| formula | symmetry | system | functional | density of states within about 0.4 eV of the Fermi level [states/eV per atom] |
|---|---|---|---|---|
| tetragonal GeP | - | neutral P monovacancy (V_P), calculated in a cell of 32 atoms | GGA-PBEsol | 0.264 |
| AgCu3 | P4/mmm | neutral Ag vacancy, 32-atom cell | r²SCAN | 0.286 |